With vdW-DF2, we obtain for Pt₂LuYLi₂Ge₂ [P4̄m2, no. 115] (remark: doubtful: it includes the strain energy of another functional's geometry) a ΔH_mix relative to LiLuPtGe (F4̄3m) and LiYPtGe (F4̄3m) of -0.297 meV/atom.